Calculated properties

α-cristobalite SiO2(101) with 4.9 single silanols per nm², reaction Hf-O-H* + Zr(NMe2)4 → Hf-O-Zr(NMe2)3* + HNMe2 (next cycle's ligand exchange; following O-H* + HfCl4 → O-HfCl3* + HCl and then O-HfCl3* + H2O → O-HfCl2(OH)* + HCl and then O-HfCl2(OH)* + H2O → O-HfCl(OH)2* + HCl and then O-HfCl(OH)2* + H2O → O-Hf(OH)3* + HCl; the grafted Hf is bonded to one O and one OH of the surface), 1.63 nm² cell | transition-state theory on rev-vdW-DF2//r2SCAN+rVV10 (remark: r2SCAN+rVV10 missed its lab check on barriers; the products lie above the transition state) | base-10 logarithm of the rate constant (s⁻¹) at 100 °C, with the adsorbed state as the initial state: 11.6 | base-10 logarithm of the rate constant (s⁻¹) at 200 °C, with the adsorbed state as the initial state: 11.8 | base-10 logarithm of the rate constant (s⁻¹) at 300 °C, with the adsorbed state as the initial state: 12.0 | base-10 logarithm of the rate constant (s⁻¹) at 400 °C, with the adsorbed state as the initial state: 12.1